crystal  system  theory  remark  change in ionization potential relative to the bare film (from the bulk VBM, averaged over both surfaces) [eV]
isolated slab with 5 metal-atom layers built from bulk ferroelectric Pca21 Hf₀.₅Zr₀.₅O₂ in the (111) orientation  polarization along the c axis, alternating Hf/Zr layers, coverage of 3 H₂O per 45 Å² on each surface  one-shot HSE06 on r2SCAN+rVV10 orbitals and geometries  not checked against measurements; sensitive to the arrangement of H  -0.74
free-standing (111) slab of monoclinic (P21/c) ZrO₂ with 5 cation layers  double-sided H₂O adsorption, 2 per side per 49 Å² cell  one-shot HSE06 on r2SCAN+rVV10 orbitals and geometries  not checked against measurements; sensitive to the arrangement of H  -0.34
a free-standing (111) film of 2 cation layers cut from monoclinic (P21/c) HfO2  with 4 H2O taken up on each face per 49 Å² cell  one-shot HSE06 on r2SCAN+rVV10 orbitals and geometries  not checked against measurements; sensitive to the arrangement of H  -0.95
a free-standing (001) film of 10 cation layers cut from rutile (P42/mnm) TiO2  2×2 cell, with 4 NH3 taken up on each face per 84 Å² cell  one-shot HSE06 on r2SCAN+rVV10 orbitals and geometries  not checked against measurements; sensitive to the arrangement of H  -1.98